DFT results

- B7 N4 P3 in I-4m2, pressure: 1.5 GPa: PBEsol calculated smallest direct gap 0.471 eV
- B3As2Sb in I-4m2, +2% biaxial strain in the (001) plane: DD-RSH-CAM calculated smallest direct gap 1.239 eV